First-principles data

compound, system, theory, remark, result
near-interface O vacancy in Al2O3/Ge(001), "interface 2 (lower Ge (001) face vs. Al2O3), 0.6 Å into a-Al2O3, site with bonds to 1 Al and 2 Ge", hybrid DFT (HSE06), one site in one model; this method missed its lab check, "Fermi contact coupling of 73Ge at the atom carrying the most spin, charge state -1 -216.0 MHz"
H interstitial near the interface of SiO2 and Si0.75Ge0.25(110) strained to Si, "1.3 Å from interface 1 in a-SiO2, bonded to 1 O for q = +1 and to 1 Si for q = -1", hybrid DFT (HSE06), one site in one model; its rebonding leaves an atom further out short of a bond; this method missed its lab check, "Fermi contact coupling of 73Ge at the atom carrying the most spin, charge state 0 -110.8 MHz"
an O vacancy near the interface of GeO2 on Ge(110), "0.3 Å into the amorphous GeO2 from interface 1, at a site bonded to 2 Ge", hybrid DFT (HSE06), one site in one model; the carrier is trapped on other atoms nearby; this method missed its lab check, "Fermi contact coupling of 73Ge at the atom carrying the most spin, charge state -1 -300.1 MHz"
a Ge vacancy near the interface of pseudomorphic Ge on Si(001), "0.7 Å into the Ge from interface 1, at a site bonded to 2 Ge + 2 Si", hybrid DFT (HSE06), one site in one model; this method missed its lab check, "Fermi contact coupling of 73Ge at the atom carrying the most spin, charge state -1 -213.4 MHz"
germanium vacancy close to the Ge(001)/SiO2 interface, "3.4 Å into Ge from interface 1, 4-fold Ge-coordinated site", hybrid DFT (HSE06), one site in one model; this method missed its lab check, "Fermi contact coupling of 73Ge at the atom carrying the most spin, charge state -3 -145.6 MHz"
interstitial H near the interface of SiO2 on relaxed Si0.25Ge0.75(001), "1.2 Å from interface 2 in a-SiO2, bonded to 1 Ge for q = +1 and to 1 Si for q = -1", hybrid DFT (HSE06), one site in one model; its rebonding leaves an atom further out short of a bond; this method missed its lab check, "Fermi contact coupling of 73Ge at the atom carrying the most spin, charge state 0 -117.2 MHz"